Simulation summary

According to binary-encounter-Bethe (BEB) theory on Hartree-Fock orbitals with an ωB97M-V threshold, gaseous GaCl(OMe) (name: chloro(methoxo)gallium) (remark: not checked against measurements) has a total electron impact ionisation cross-section at 70 eV of 10.1 Å², a total electron impact ionisation cross-section at 100 eV of 9.95 Å², a total electron impact ionisation cross-section at 200 eV of 8.15 Å², a total electron impact ionisation cross-section at 500 eV of 5.02 Å² and a total electron impact ionisation cross-section at 1000 eV of 3.14 Å². According to optB88-vdW on rev-vdW-DF2 geometries, an ordered monolayer of the phosphonic acid C12H27O3P (R-PO(OH)2 → RPO3* + H2, R = dodecyl) on unmodified TiN (100) surface (remark: this kind of calculation missed its lab check) has a most favourable monolayer density in terms of energy per molecule (of 3.2, 3.74 and 4.48) of 3.20 molecules/nm². According to scalar-relativistic r2SCAN, an isolated system of one neutral fluorine atom and one neutral platinum atom (lowest electronic state found, relative to the separated-atom limit) (remark: not checked against measurements; lacks spin-orbit coupling, which matters here) has an interaction energy at a separation of 1.4 Å of 3.131 eV, an interaction energy at a separation of 1.5 Å of -0.487 eV and an interaction energy at a separation of 1.6 Å of -2.429 eV. At the optB88-vdW//rev-vdW-DF2 level, CH₃CH₂CH₃ on the mixed aluminum/cobalt-terminated CoAl (110) surface (remark: the same calculation in rev-vdW-DF2 missed its lab check) shows an adsorption energy, with more negative values meaning stronger binding of -0.41 eV and a formation energy with CH₄(g) and H₂(g) as reference states of 0.93 eV.